Relaxed structures from a DFT study of Ge on Si's site near the interface of amorphous SiO2 on amorphous InGaZnO4

They can include metastable forms and reference structures, such as a clean host or a free molecule. Learned potentials proposed many of the starting structures, and made any amorphous part.

A periodic cell (Ga20GeIn20O150Si34Zn20), relaxed in r2SCAN:
245
Lattice="11 0 0 0 11 0 0 0 26.3236" pbc="T T T"
Si 9.435 10.169 0.123
O 4.617 10.251 0.207
O 6.676 1.729 0.305
O 9.787 0.682 0.377
O 7.785 9.869 0.354
O 1.373 7.501 0.541
Zn 8.72 2.179 0.632
O 4.518 3.521 0.612
O 6.447 7.286 0.678
Ga 6.279 10.946 0.675
O 1.859 2.413 0.837
In 5.171 5.625 0.853
O 9.35 6.245 0.865
O 1.971 10.366 0.893
O 10.097 9.139 1.218
Zn 0.169 6.173 1.379
In 8.273 7.919 1.464
Ga 0.96 8.837 1.882
Zn 2.839 3.801 2.024
O 8.97 3.237 2.219
In 1.837 0.956 2.325
O 0.962 4.68 2.348
O 6.044 10.697 2.479
Zn 4.56 9.357 2.612
O 4.196 5.308 2.673
O 2.736 8.444 2.825
Ga 10.607 3.526 2.962
O 0.124 7.377 3.059
O 5.951 2.748 3.162
O 0.733 10.208 3.24
O 0.375 1.957 3.444
O 8.108 8.509 3.446
O 3.482 10.898 3.365
O 3.064 2.495 3.496
Zn 7.814 2.454 3.533
Zn 3.635 6.95 3.733
Ga 5.466 4.412 3.763
O 6.926 5.513 3.876
Zn 7.394 10.247 3.856
In 5.028 1.118 4.037
Zn 0.747 5.801 4.181
O 5.124 8.176 4.217
Ga 2.263 9.776 4.21
O 8.529 0.785 4.256
O 10.278 4.45 4.588
In 9.891 8.079 4.598
In 10.603 0.522 4.74
Zn 6.814 7.35 4.666
O 2.459 6.09 4.991
Ga 2.527 2.144 5.236
O 6.171 10.81 5.305
In 8.297 4.924 5.411
O 1.724 0.485 5.469
O 4.735 4.479 5.452
O 7.272 3.081 5.582
O 8.499 6.967 5.687
O 2.692 8.935 5.741
O 10.448 9.694 5.693
O 4.236 1.8 5.939
O 0.173 6.93 6.038
Zn 5.052 9.228 5.997
O 1.838 3.512 6.328
Ga 3.173 4.919 6.343
In 7.9 1.167 6.386
O 10.076 1.775 6.377
Zn 10.809 3.574 6.404
Ga 1.891 7.456 6.521
Ga 5.641 3.456 6.744
O 6.201 7.919 7.016
O 9.408 4.773 7.284
In 2.043 10.416 7.312
O 3.029 6.344 7.482
Ga 10.058 6.567 7.511
O 8.201 10.469 7.538
O 6.132 1.79 7.63
O 6.595 4.88 7.631
Zn 10.064 9.712 7.586
O 4.258 10.104 7.612
Ga 4.502 0.928 7.698
O 3.999 3.842 7.908
Ga 7.522 8.797 7.92
O 1.526 8.539 8.149
O 9.213 8.029 8.242
O 2.739 1.218 8.253
Zn 10.322 1.56 8.402
Zn 5.673 6.589 8.389
O 8.48 2.216 8.493
Ga 2.361 2.99 8.455
O 0.305 10.902 8.454
Ga 7.956 4.027 8.617
O 0.517 3.183 8.765
O 0.4 6.069 8.756
Ga 6.82 1.483 9.435
In 2.295 6.938 9.418
O 4.349 7.626 9.52
O 6.883 9.092 9.649
O 5.041 0.706 9.721
Ga 10.781 4.623 9.691
Zn 4.816 4.082 9.844
In 4.796 9.598 9.787
O 6.609 3.317 9.933
O 8.953 4.898 9.935
Zn 0.915 9.652 10.014
O 3.103 3.033 10.247
O 6.318 6.135 10.414
O 3.518 5.542 10.595
O 2.846 10.12 10.753
O 7.674 0.739 10.885
In 8.381 9.704 10.933
O 10.334 10.393 10.889
In 3.155 1.127 10.988
O 1.393 8.008 11.07
Ga 7.956 5.875 11.216
O 0.558 4.988 11.332
Ga 4.81 6.741 11.316
O 9.798 2.554 11.439
Zn 2.381 4.271 11.55
O 9.006 7.316 11.666
In 7.766 2.691 11.829
Ga 10.616 0.945 11.878
O 1.312 1.643 12.001
O 4.81 8.536 12.024
O 5.739 2.562 12.368
In 0.166 6.934 12.352
Zn 10.588 3.878 12.637
O 7.65 4.677 12.591
In 2.744 8.962 12.728
O 7.643 9.527 12.872
O 3.642 1.14 13.065
O 4.62 5.763 13.077
O 2.239 6.911 13.381
O 9.969 0.1 13.45
Si 5.145 1.572 13.545
O 2.505 4.219 13.478
Zn 8.555 7.914 13.545
Ga 5.818 9.233 13.505
O 5.985 0.182 13.649
O 10.295 5.537 13.671
O 10.447 8.426 13.694
Zn 7.957 0.253 13.819
O 1.415 10.185 13.751
In 5.994 4.252 13.907
Si 3.17 5.675 13.9
In 1.964 2.096 14.02
O 8.274 2.159 14.054
O 10.915 2.733 14.153
Si 10.884 9.915 14.152
O 6.664 7.738 14.338
O 4.161 9.277 14.493
O 5.125 2.563 14.797
Si 9.535 2.602 15.006
Si 9.812 5.517 15.214
O 8.687 6.698 15.395
O 6.418 5.314 15.549
O 3.486 5.713 15.486
O 9.178 4.08 15.584
Si 7.032 6.761 15.593
O 10.44 10.051 15.721
O 2.18 2.152 16.001
Si 4.148 9.784 16.051
O 9.838 1.596 16.231
O 0.071 5.821 16.163
O 5.485 10.665 16.279
O 2.857 10.655 16.423
O 7.985 10.867 16.444
Si 9.598 0.056 16.661
Si 3.648 5.201 17.024
O 6.68 7.484 16.988
Si 2.588 1.106 17.129
O 4.464 3.833 17.087
O 4.255 8.553 17.078
Si 6.605 0.291 17.24
O 6.4 1.89 17.412
O 2.139 5.052 17.62
Si 0.632 5.63 17.654
Si 5.308 7.598 17.846
O 3.893 1.514 18.021
Si 5.058 2.642 17.978
O 4.503 6.21 17.971
O 1.399 0.924 18.203
O 10.024 10.793 18.188
O 0.64 7.104 18.331
O 10.646 4.66 18.509
O 6.611 10.639 18.72
Si 0.047 0.744 19.024
O 10.242 2.129 19.189
O 5.823 8.188 19.266
O 5.454 3.244 19.446
O 2.703 8.194 19.625
Si 10.384 3.625 19.723
Si 1.251 7.491 19.764
Si 5.958 9.705 19.86
O 3.14 4.083 20.19
O 4.426 10.118 20.219
O 0.394 0.136 20.469
O 9.039 3.971 20.577
O 1.42 6.139 20.627
O 0.282 8.515 20.554
Si 4.672 3.92 20.692
O 0.629 3.668 20.754
Si 3.474 8.963 20.835
Si 1.872 4.647 20.998
O 5.183 5.384 21.155
O 6.786 9.822 21.234
Si 0.746 9.849 21.367
O 4.341 7.886 21.671
O 2.326 9.701 21.713
O 4.764 2.921 21.971
O 6.91 7.085 22.013
Si 5.317 6.666 22.143
Si 8.719 3.881 22.154
O 7.27 3.287 22.504
O 2.329 4.628 22.536
O 6.177 0.87 22.804
O 8.83 5.381 22.799
O 9.259 8.039 22.835
O 10.968 9.996 22.758
Si 6.811 10.381 22.77
O 9.833 2.963 22.916
Si 5.949 2.446 22.951
Si 8.168 6.865 22.982
O 8.397 10.552 23.105
Si 9.593 9.522 23.426
O 5.034 6.395 23.7
O 6.099 9.471 23.88
Ge 1.851 4.912 24.143
Si 10.449 3.189 24.388
O 5.572 2.787 24.494
O 0.138 4.679 24.473
O 2.05 6.582 24.499
O 7.729 6.859 24.562
O 0.56 2.091 24.788
O 2.653 3.636 25.024
In 5.764 7.827 25.02
O 9.83 9.511 25.019
O 2.745 9.068 25.134
O 2.872 0.866 25.258
O 9.215 3.354 25.44
Si 2.006 2.227 25.555
In 8.472 5.279 25.657
Si 2.518 7.548 25.702
Si 3.067 10.416 26.003
Si 5.804 3.034 26.072
O 3.976 7.068 26.237
O 6.719 4.397 26.288

A periodic cell (Ga20GeIn20O150Si34Zn20), relaxed in r2SCAN:
245
Lattice="11 0 0 0 11 0 0 0 26.3236" pbc="T T T"
O 6.891 4.553 -0.001
Si 9.329 10.101 0.118
O 4.768 10.288 0.081
O 7.637 9.973 0.175
O 6.731 1.894 0.408
O 9.763 0.572 0.471
O 1.56 7.485 0.544
Zn 8.844 2.176 0.616
O 4.663 3.754 0.595
Zn 0.455 5.79 0.589
Ga 6.298 0.157 0.745
O 2.15 2.491 0.76
O 2.116 10.424 0.85
In 5.418 5.804 0.943
O 9.548 6.049 0.963
O 6.655 7.477 1.138
O 10.013 9.052 1.18
In 8.646 7.584 1.903
Ga 0.932 8.73 1.919
Zn 3.006 3.88 1.989
In 1.903 1.004 2.233
O 9.051 3.249 2.2
O 1.067 4.74 2.2
O 6.071 10.788 2.507
O 4.313 5.411 2.689
Zn 4.633 9.383 2.724
Ga 10.698 3.619 2.88
O 2.723 8.461 2.853
O 10.958 7.48 3.089
O 6.012 2.845 3.175
O 0.742 10.249 3.162
O 0.455 2.024 3.353
O 3.525 10.933 3.351
O 3.148 2.543 3.459
Zn 7.871 2.493 3.492
O 8.169 8.55 3.68
Ga 5.565 4.513 3.796
Zn 3.675 6.994 3.761
O 7.026 5.632 3.918
Zn 0.808 5.916 3.912
Zn 7.418 10.292 3.884
In 5.049 1.211 4.027
Ga 2.258 9.844 4.173
O 8.565 0.833 4.25
O 5.149 8.22 4.271
O 10.371 4.537 4.515
In 10.649 0.614 4.679
In 9.966 8.183 4.798
O 2.426 6.138 4.943
Zn 6.843 7.406 4.886
Ga 2.568 2.216 5.189
O 6.173 10.887 5.296
O 1.762 0.564 5.41
In 8.408 4.943 5.391
O 4.777 4.588 5.46
O 7.298 3.154 5.585
O 2.667 9.009 5.723
O 10.577 9.842 5.781
O 4.27 1.896 5.931
O 8.6 6.963 5.863
Zn 5.041 9.313 5.985
O 0.201 7.003 6.106
O 10.119 1.869 6.324
O 1.878 3.566 6.289
Zn 10.88 3.663 6.343
Ga 3.168 4.987 6.294
In 7.934 1.242 6.375
Ga 1.901 7.529 6.525
Ga 5.645 3.511 6.746
O 6.224 7.941 6.953
O 9.458 4.776 7.298
In 2.011 10.49 7.268
O 3.03 6.395 7.452
Ga 10.011 6.627 7.511
O 8.176 10.507 7.493
O 6.148 1.833 7.623
O 4.255 10.148 7.584
Ga 4.52 0.969 7.678
O 6.605 4.915 7.664
Zn 10.047 9.828 7.657
O 4.017 3.912 7.909
Ga 7.524 8.83 7.899
O 2.757 1.27 8.215
O 1.574 8.62 8.182
O 9.223 8.122 8.294
Zn 10.373 1.665 8.354
Zn 5.667 6.606 8.37
O 0.33 0.001 8.47
O 8.502 2.224 8.463
Ga 2.405 3.044 8.454
Ga 7.971 4.03 8.608
O 0.567 3.255 8.753
O 0.369 6.158 8.78
Ga 6.838 1.465 9.417
In 2.289 6.965 9.406
O 4.357 7.629 9.494
O 6.847 9.079 9.612
O 5.046 0.712 9.695
Ga 10.779 4.678 9.663
Zn 4.851 4.112 9.848
In 4.768 9.61 9.751
O 6.634 3.298 9.931
O 8.946 4.912 9.931
Zn 0.931 9.651 9.985
O 3.14 3.045 10.251
O 6.27 6.088 10.429
O 3.475 5.565 10.586
O 2.846 10.121 10.736
O 10.314 10.33 10.847
O 7.681 0.695 10.865
In 8.367 9.621 10.909
In 3.145 1.129 10.961
O 1.387 8.008 11.09
Ga 7.921 5.848 11.219
O 0.537 4.978 11.326
Ga 4.773 6.734 11.321
O 9.768 2.53 11.409
Zn 2.365 4.271 11.534
O 8.955 7.306 11.657
Ga 10.571 0.905 11.806
In 7.737 2.667 11.815
O 1.27 1.606 11.949
O 4.76 8.505 12.037
In 0.138 6.911 12.343
O 5.708 2.515 12.352
Zn 10.571 3.841 12.609
O 7.607 4.651 12.589
In 2.693 8.939 12.722
O 7.575 9.477 12.834
O 3.599 1.11 13.045
O 4.564 5.725 13.08
O 9.92 0.069 13.39
O 2.183 6.873 13.393
Si 5.101 1.539 13.533
O 2.448 4.174 13.463
Zn 8.507 7.893 13.55
Ga 5.753 9.201 13.523
O 10.227 5.507 13.635
O 5.926 0.137 13.652
Zn 7.905 0.216 13.706
O 10.403 8.401 13.676
O 1.365 10.178 13.743
In 5.949 4.222 13.894
Si 3.11 5.629 13.897
In 1.896 2.029 13.976
O 8.211 2.11 14.005
O 10.854 2.692 14.138
Si 10.828 9.899 14.121
O 6.627 7.746 14.387
O 4.071 9.22 14.502
O 5.082 2.535 14.781
Si 9.461 2.555 14.969
Si 9.752 5.463 15.18
O 8.644 6.656 15.399
O 9.088 4.035 15.532
O 6.354 5.293 15.54
O 3.416 5.651 15.488
Si 6.989 6.73 15.614
O 10.36 10.033 15.683
O 2.112 2.036 15.956
O 0.033 5.71 16.118
Si 4.044 9.699 16.069
O 9.715 1.553 16.208
O 5.373 10.596 16.265
O 7.89 10.767 16.449
O 2.734 10.531 16.491
Si 9.496 0.008 16.634
Si 3.582 5.125 17.016
O 6.64 7.414 17.033
Si 2.466 1.018 17.124
O 4.39 3.751 17.076
O 4.205 8.468 17.091
Si 6.508 0.191 17.224
O 6.311 1.791 17.37
O 2.079 4.96 17.629
Si 0.562 5.518 17.62
Si 4.966 2.528 17.93
Si 5.25 7.512 17.866
O 3.785 1.422 17.999
O 4.442 6.124 17.969
O 1.255 0.954 18.196
O 9.924 10.746 18.16
O 0.537 6.996 18.293
O 10.562 4.54 18.449
O 6.467 10.547 18.712
Si 10.91 0.707 19.024
O 10.039 2.054 19.261
O 5.732 8.092 19.312
O 5.383 3.074 19.41
O 2.588 8.105 19.594
Si 10.331 3.565 19.718
Si 1.144 7.376 19.726
Si 5.86 9.622 19.882
O 4.328 9.983 20.292
O 0.28 0.027 20.433
O 3.154 4.022 20.383
O 0.164 8.389 20.52
O 0.679 3.48 20.591
Si 4.731 3.859 20.645
O 1.348 6.015 20.567
O 9.137 4.118 20.69
O 5.295 5.373 20.828
Si 3.332 8.838 20.84
Si 1.785 4.54 21.032
O 6.708 9.794 21.241
Si 0.612 9.733 21.325
O 4.085 7.68 21.709
O 2.186 9.587 21.7
O 4.968 3.043 22.025
Si 5.085 6.447 22.018
Si 8.843 3.964 22.273
O 6.562 7.004 22.322
O 7.548 3.044 22.524
O 1.873 4.582 22.639
O 10.836 9.863 22.715
Si 6.744 10.372 22.773
O 6.074 0.846 22.865
O 8.956 8.044 22.869
Si 6.114 2.446 22.994
O 10.171 3.404 23.004
O 8.569 5.412 23.021
O 8.326 10.602 23.094
Si 7.887 6.894 23.201
O 4.525 5.636 23.336
Si 9.452 9.499 23.418
O 6.076 9.369 23.829
Ge 2.962 5.053 23.876
O 5.792 2.898 24.521
Si 10.577 3.424 24.581
O 2.284 6.439 24.683
O 0.736 2.329 24.841
O 7.559 6.921 24.801
O 3.029 3.618 24.852
O 9.723 9.467 25.002
O 2.842 9.097 25.099
O 2.99 0.899 25.158
O 10.923 4.912 25.174
O 9.136 3.167 25.325
Si 2.238 2.333 25.467
In 8.707 5.271 25.61
In 6.183 8.454 25.63
Si 2.748 7.589 25.723
Si 3.164 10.466 25.935
Si 5.957 3.215 26.099
O 4.301 7.254 26.18

A periodic cell (Ga20GeIn20O150Si34Zn20, charge +1, net moment 1 μB), relaxed in r2SCAN:
245
Lattice="11 0 0 0 11 0 0 0 26.3236" pbc="T T T"
Si 9.462 10.189 0.117
O 6.689 1.737 0.308
O 7.808 9.883 0.331
O 4.617 10.24 0.257
O 9.816 0.69 0.44
O 1.378 7.492 0.533
Zn 8.731 2.185 0.633
O 4.54 3.529 0.624
O 6.431 7.322 0.71
Ga 6.298 10.95 0.671
O 1.87 2.407 0.847
In 5.192 5.633 0.859
O 9.353 6.233 0.857
O 1.967 10.358 0.896
O 10.109 9.128 1.195
Zn 0.173 6.163 1.361
In 8.287 7.92 1.44
Ga 0.959 8.832 1.868
Zn 2.862 3.796 2.01
O 8.995 3.241 2.226
In 1.834 0.948 2.325
O 0.979 4.683 2.346
O 6.057 10.714 2.479
Zn 4.561 9.367 2.561
O 4.207 5.313 2.677
O 2.743 8.439 2.814
Ga 10.634 3.524 2.961
O 0.127 7.377 3.049
O 5.966 2.752 3.177
O 0.731 10.199 3.249
O 8.117 8.509 3.433
O 3.482 10.894 3.366
O 0.411 1.969 3.481
Zn 7.824 2.441 3.507
O 3.09 2.495 3.494
Zn 3.655 6.956 3.725
Ga 5.473 4.417 3.763
Zn 7.402 10.248 3.843
O 6.936 5.517 3.862
In 5.025 1.121 4.027
Zn 0.766 5.811 4.156
O 5.134 8.197 4.213
Ga 2.273 9.753 4.192
O 8.533 0.791 4.252
O 10.305 4.45 4.593
Zn 6.826 7.356 4.635
In 9.896 8.087 4.583
In 10.604 0.528 4.749
O 2.466 6.104 4.99
Ga 2.519 2.149 5.218
O 6.187 10.83 5.311
In 8.326 4.919 5.361
O 1.715 0.499 5.486
O 4.747 4.498 5.456
O 7.271 3.101 5.614
O 8.51 6.96 5.686
O 2.684 8.944 5.745
O 10.396 9.708 5.7
O 4.228 1.804 5.942
O 0.17 6.944 6.031
Zn 5.06 9.237 5.982
O 1.84 3.511 6.336
Ga 3.175 4.929 6.331
In 7.87 1.155 6.367
O 10.041 1.783 6.388
Zn 10.801 3.575 6.409
Ga 1.886 7.459 6.514
Ga 5.646 3.467 6.741
O 6.198 7.94 7.027
O 9.376 4.778 7.285
In 2.042 10.425 7.306
O 3.021 6.347 7.483
Ga 10.021 6.584 7.478
Zn 10.044 9.733 7.593
O 4.26 10.12 7.604
O 8.18 10.51 7.599
Ga 4.503 0.944 7.681
O 6.13 1.807 7.653
O 6.544 4.872 7.713
O 3.989 3.844 7.896
Ga 7.511 8.821 7.934
O 9.196 8.044 8.245
O 1.523 8.552 8.155
O 2.746 1.218 8.304
Zn 10.301 1.565 8.393
Ga 2.342 3.006 8.417
Zn 5.651 6.608 8.375
O 0.304 10.917 8.449
O 8.467 2.231 8.559
Ga 7.955 4.038 8.615
O 0.499 3.195 8.745
O 0.37 6.091 8.741
In 2.273 6.94 9.407
Ga 6.823 1.477 9.458
O 4.333 7.641 9.517
O 5.048 0.708 9.743
Ga 10.772 4.639 9.673
O 6.864 9.099 9.667
Zn 4.801 4.11 9.788
In 4.781 9.609 9.767
O 8.94 4.902 9.946
O 6.575 3.297 10.014
Zn 0.889 9.627 9.98
O 3.082 3.059 10.227
O 6.308 6.158 10.419
O 3.509 5.559 10.581
O 2.828 10.103 10.735
In 3.086 1.119 10.856
O 10.295 10.373 10.85
O 7.645 0.759 10.969
In 8.354 9.679 10.958
O 1.385 8.011 11.076
Ga 7.958 5.93 11.182
O 0.554 5.002 11.314
Ga 4.788 6.769 11.289
O 9.826 2.577 11.426
Zn 2.383 4.288 11.534
O 8.994 7.363 11.669
Ga 10.578 0.928 11.817
In 7.814 2.743 11.815
O 1.282 1.601 11.943
O 4.788 8.536 12.047
In 0.162 6.936 12.348
O 5.766 2.658 12.522
Zn 10.639 3.881 12.64
O 7.681 4.727 12.57
In 2.72 8.971 12.72
O 7.607 9.516 12.907
O 3.637 1.146 12.963
O 4.591 5.775 13.062
O 9.958 0.106 13.413
O 2.22 6.909 13.394
Si 5.099 1.512 13.51
O 2.48 4.203 13.459
Ga 5.791 9.193 13.54
Zn 8.562 7.923 13.575
O 5.96 0.178 13.679
O 10.3 5.539 13.666
O 10.46 8.443 13.681
Zn 7.953 0.263 13.766
O 1.414 10.236 13.76
In 1.901 2.005 13.942
In 6.044 4.422 13.851
Si 3.139 5.657 13.895
O 8.259 2.168 14.02
Si 10.876 9.937 14.139
O 10.909 2.725 14.165
O 6.652 7.713 14.379
O 4.13 9.283 14.515
O 5.112 2.644 14.696
Si 9.51 2.601 14.994
Si 9.827 5.511 15.212
O 8.709 6.703 15.398
O 3.506 5.672 15.472
O 9.157 4.084 15.556
O 6.449 5.297 15.584
Si 7.06 6.756 15.639
O 10.41 10.068 15.697
O 2.453 2.058 15.853
Si 4.124 9.736 16.093
O 9.781 1.595 16.221
O 0.088 5.778 16.163
O 5.439 10.66 16.294
O 2.822 10.561 16.547
O 7.955 10.834 16.463
Si 9.566 0.051 16.659
O 4.486 3.775 17.042
Si 3.663 5.153 17.01
O 6.718 7.444 17.046
Si 2.609 1.082 17.111
O 4.287 8.48 17.073
Si 6.578 0.253 17.261
O 6.37 1.856 17.408
O 2.155 4.989 17.596
Si 0.65 5.577 17.656
Si 5.324 7.542 17.88
O 1.297 1.112 18.04
Si 5.047 2.616 18.007
O 4.528 6.144 17.967
O 3.867 1.499 18.065
O 10.03 10.792 18.173
O 0.665 7.049 18.331
O 10.665 4.598 18.5
O 6.574 10.601 18.734
Si 0.048 0.773 18.982
O 10.171 2.097 19.259
O 5.811 8.147 19.299
O 5.449 3.25 19.448
Si 10.388 3.604 19.748
O 2.708 8.112 19.663
Si 1.234 7.45 19.78
Si 5.93 9.672 19.887
O 3.161 4.138 20.197
O 4.393 10.071 20.229
O 0.556 0.116 20.352
O 0.266 8.511 20.52
O 9.076 4.034 20.615
O 0.668 3.603 20.734
Si 4.687 3.941 20.705
O 1.344 6.106 20.666
Si 3.464 8.907 20.869
Si 1.867 4.628 21.014
O 5.241 5.388 21.161
Si 0.754 9.845 21.32
O 6.756 9.813 21.255
O 4.356 7.861 21.712
O 2.308 9.631 21.744
O 4.771 2.938 21.976
O 6.94 7.105 22.043
Si 8.732 3.896 22.185
Si 5.355 6.655 22.171
O 7.288 3.276 22.503
O 2.322 4.593 22.55
O 10.911 10.08 22.658
O 6.154 0.875 22.805
Si 6.775 10.381 22.789
O 9.858 2.977 22.925
O 8.818 5.382 22.883
O 9.297 8.051 22.858
Si 5.955 2.454 22.955
Si 8.191 6.894 23.023
O 8.356 10.543 23.134
Si 9.598 9.559 23.412
O 5.081 6.364 23.725
O 6.043 9.489 23.902
Ge 1.866 4.905 24.159
Si 10.469 3.183 24.403
O 5.585 2.799 24.499
O 0.156 4.674 24.51
O 2.073 6.579 24.488
O 7.754 6.918 24.605
O 0.577 2.081 24.797
O 2.671 3.631 25.041
In 5.762 7.834 25.036
O 9.893 9.591 24.997
O 2.761 9.065 25.14
O 2.894 0.861 25.274
O 9.223 3.342 25.441
Si 2.022 2.22 25.563
In 8.492 5.278 25.626
Si 2.528 7.542 25.699
Si 3.076 10.409 26.014
Si 5.821 3.046 26.075
O 3.982 7.061 26.241
O 6.738 4.41 26.288

A periodic cell (Ga20GeIn20O150Si34Zn20, charge +2), relaxed in r2SCAN:
245
Lattice="11 0 0 0 11 0 0 0 26.3236" pbc="T T T"
O 6.894 4.542 0.008
Si 9.321 10.107 0.124
O 7.63 9.966 0.179
O 4.729 10.259 0.164
O 6.722 1.888 0.418
O 1.562 7.466 0.549
O 9.741 0.567 0.559
Zn 8.828 2.18 0.621
O 4.663 3.75 0.609
Zn 0.45 5.786 0.571
Ga 6.29 0.149 0.741
O 2.143 2.473 0.77
In 5.417 5.8 0.926
O 2.063 10.382 0.86
O 9.539 6.031 0.971
O 6.627 7.493 1.158
O 10.011 9.043 1.172
In 8.624 7.584 1.873
Ga 0.941 8.749 1.878
Zn 3.028 3.863 1.966
In 1.895 0.993 2.231
O 9.069 3.234 2.221
O 1.079 4.733 2.195
O 6.083 10.803 2.52
O 4.326 5.417 2.693
Zn 4.636 9.387 2.661
O 2.754 8.46 2.843
Ga 10.72 3.618 2.884
O 10.997 7.492 3.083
O 6.034 2.854 3.196
O 0.746 10.243 3.184
O 3.526 10.933 3.346
O 0.482 2.033 3.391
O 3.172 2.545 3.465
Zn 7.882 2.49 3.504
Zn 3.703 6.997 3.747
O 8.182 8.554 3.674
Ga 5.574 4.526 3.793
O 7.037 5.645 3.936
Zn 0.849 5.921 3.859
Zn 7.43 10.294 3.867
In 5.048 1.216 4.01
Ga 2.279 9.819 4.154
O 8.574 0.833 4.275
O 5.171 8.242 4.272
O 10.395 4.542 4.524
In 10.668 0.606 4.684
In 9.99 8.184 4.772
O 2.436 6.158 4.948
Zn 6.862 7.42 4.879
Ga 2.577 2.218 5.184
O 6.201 10.9 5.299
O 1.767 0.573 5.438
In 8.432 4.95 5.38
O 4.792 4.594 5.462
O 7.323 3.16 5.61
O 2.677 9.016 5.728
O 10.548 9.848 5.79
O 4.281 1.889 5.939
O 8.612 6.975 5.862
Zn 5.051 9.321 5.971
O 0.201 7.029 6.12
O 10.125 1.869 6.349
O 1.896 3.563 6.309
Zn 10.896 3.677 6.332
Ga 3.185 4.991 6.292
In 7.922 1.23 6.375
Ga 1.918 7.515 6.488
Ga 5.664 3.517 6.742
O 6.242 7.953 6.947
O 9.465 4.784 7.305
In 2.044 10.495 7.265
O 3.04 6.406 7.449
Ga 10.013 6.643 7.516
O 6.168 1.842 7.64
O 4.289 10.152 7.575
O 8.171 10.539 7.562
Ga 4.543 0.975 7.674
O 6.603 4.916 7.691
Zn 10.043 9.836 7.652
O 4.033 3.919 7.909
Ga 7.528 8.843 7.915
O 1.581 8.648 8.201
O 2.783 1.26 8.264
Zn 10.383 1.68 8.346
O 9.229 8.137 8.312
Ga 2.421 3.051 8.442
Zn 5.659 6.608 8.351
O 0.333 0.013 8.482
O 8.528 2.233 8.495
Ga 7.987 4.042 8.607
O 0.582 3.255 8.763
O 0.372 6.17 8.784
Ga 6.866 1.449 9.429
In 2.293 6.967 9.393
O 4.366 7.629 9.486
O 6.857 9.059 9.635
O 5.085 0.694 9.711
Ga 10.784 4.684 9.656
Zn 4.879 4.133 9.828
In 4.782 9.602 9.764
O 8.949 4.921 9.943
Zn 0.935 9.629 9.949
O 6.657 3.278 9.954
O 3.17 3.061 10.245
O 6.246 6.055 10.433
O 3.455 5.585 10.581
O 2.84 10.115 10.719
O 10.332 10.325 10.812
O 7.721 0.686 10.904
In 3.141 1.128 10.904
In 8.402 9.544 10.919
O 1.371 8.026 11.08
Ga 7.909 5.866 11.208
O 0.536 4.981 11.325
Ga 4.76 6.736 11.321
O 9.797 2.54 11.395
Zn 2.373 4.272 11.52
O 8.929 7.338 11.656
Ga 10.588 0.904 11.779
In 7.775 2.706 11.813
O 1.281 1.607 11.92
O 4.758 8.511 12.034
O 5.743 2.523 12.378
In 0.156 6.91 12.353
Zn 10.607 3.845 12.616
O 7.616 4.676 12.593
In 2.691 8.962 12.722
O 7.577 9.471 12.855
O 3.612 1.092 12.998
O 4.551 5.721 13.069
O 9.898 0.055 13.334
O 2.429 4.174 13.448
O 2.182 6.881 13.376
Si 5.096 1.517 13.513
Ga 5.733 9.187 13.54
O 10.235 5.507 13.629
Zn 8.505 7.884 13.585
O 5.935 0.13 13.652
Zn 7.907 0.224 13.664
O 10.398 8.407 13.656
O 1.344 10.207 13.723
In 1.901 2.011 13.947
In 5.949 4.255 13.873
Si 3.096 5.626 13.895
O 8.208 2.103 13.988
O 10.848 2.668 14.119
Si 10.812 9.906 14.109
O 6.614 7.72 14.366
O 4.056 9.229 14.5
O 5.054 2.555 14.735
Si 9.456 2.55 14.964
Si 9.755 5.462 15.178
O 8.636 6.657 15.37
O 9.078 4.034 15.501
O 6.358 5.279 15.539
O 3.413 5.644 15.477
Si 6.981 6.723 15.619
O 10.32 10.045 15.653
O 2.171 2.035 15.918
O 0.022 5.707 16.123
Si 4.029 9.697 16.081
O 9.703 1.551 16.197
O 5.357 10.598 16.258
O 7.869 10.772 16.45
O 2.716 10.529 16.491
Si 9.473 0.009 16.637
Si 3.571 5.117 17.013
O 6.625 7.414 17.023
Si 2.462 1.022 17.121
O 4.39 3.743 17.054
O 4.193 8.458 17.084
Si 6.488 0.19 17.233
O 6.288 1.792 17.357
O 2.069 4.944 17.612
Si 0.553 5.51 17.632
Si 4.955 2.534 17.942
Si 5.237 7.507 17.873
O 3.77 1.428 18.002
O 4.438 6.114 17.958
O 1.213 1.006 18.138
O 9.921 10.744 18.151
O 0.535 6.986 18.298
O 10.551 4.526 18.445
O 6.441 10.549 18.716
Si 10.899 0.718 19.014
O 10.013 2.051 19.266
O 5.727 8.09 19.309
O 5.37 3.087 19.412
O 2.579 8.078 19.613
Si 10.319 3.561 19.727
Si 1.126 7.367 19.742
Si 5.84 9.62 19.891
O 4.305 9.971 20.289
O 0.325 0.031 20.398
O 3.146 4.052 20.373
O 0.147 8.396 20.515
O 0.675 3.464 20.586
O 1.304 6.007 20.59
Si 4.72 3.876 20.65
O 9.134 4.127 20.701
O 5.3 5.381 20.837
Si 3.319 8.825 20.856
Si 1.769 4.534 21.037
Si 0.607 9.74 21.315
O 6.683 9.789 21.251
O 4.087 7.68 21.728
O 2.171 9.57 21.716
O 4.946 3.056 22.029
Si 5.086 6.448 22.034
Si 8.833 3.967 22.281
O 6.561 7.008 22.35
O 7.528 3.06 22.53
O 1.869 4.55 22.645
O 10.805 9.906 22.686
Si 6.712 10.38 22.779
O 6.048 0.856 22.856
O 8.958 8.055 22.9
Si 6.096 2.453 22.991
O 10.156 3.39 23.011
O 8.573 5.412 23.052
O 8.291 10.607 23.112
Si 7.892 6.9 23.217
O 4.524 5.628 23.349
Si 9.442 9.526 23.416
O 6.03 9.396 23.85
Ge 2.965 5.026 23.874
O 5.779 2.894 24.526
Si 10.572 3.401 24.58
O 2.274 6.4 24.697
O 7.561 6.928 24.822
O 0.729 2.308 24.853
O 3.026 3.595 24.864
O 9.743 9.529 25
O 2.834 9.074 25.107
O 2.98 0.87 25.19
O 10.908 4.893 25.179
O 9.134 3.146 25.337
Si 2.232 2.312 25.471
In 8.705 5.26 25.593
In 6.169 8.442 25.619
Si 2.744 7.561 25.716
Si 3.138 10.434 25.955
Si 5.952 3.209 26.099
O 4.3 7.239 26.172
